Simulation summary

## hydrogenated amorphous silicon carbon nitride (SiCN:H) with 21 at.% H (model composition Si₄₆N₃₂C₂₆H₂₈), reaction Si-C + H2O → Si-OH + H-C of one molecule with one Si-C bond, at one 1.91 Å bond picked for a low product, with the attacked Si bonded to 2 N and 2 C, and the leaving C to 1 H and 3 Si at angles of 84°, 114° and 122° to the bond
r2SCAN+rVV10 results
remark: this method missed its lab check on reaction energies; the glass is a bond-switching model; this glass's gap and easiest reactions may be those of defects
G(products) − G(reactants) at 25 °C with each gas at 1 bar: -1.24 eV
G(products) − G(reactants) at 400 °C with each gas at 1 bar: -0.58 eV
G(products) − G(reactants) at 900 °C with each gas at 1 bar: 0.27 eV